First-principles data

Within DFT (r2SCAN), a dilute O-for-C substitution in orthorhombic Fe7C3 (space group Pnma) (remark: with a chemical potential of 0.0 eV for the replaced atom) is found to have a dissolution energy from the elemental solute of -1.25 eV.
An Al-for-Hf substitution neighboring a F-for-O substitution in m-HfO2 was studied in hybrid DFT (HSE06), where its E_bind (energy released on pairing) for Al_Hf^0 + F_O^+ → (Al_Hf–F_O)^+ equals 0.21 eV and its E_bind (energy released on pairing) for Al_Hf^- + F_O^+ → (Al_Hf–F_O)^0 equals 0.68 eV.